First-principles data

When Mg3Ni2PdGa3 [P-6] is calculated with DFT-r2SCAN, the DOS near E_F (about ±0.4 eV) is 0.428 states/eV per atom and the energy relative to the composition-weighted average of MgPdGa and MgNiGa in their P-62m forms is -9.531 meV per atom.

When Sc2IrNiPt2 [C2/m] is calculated with DFT-PBEsol, the bulk modulus K is 201 GPa.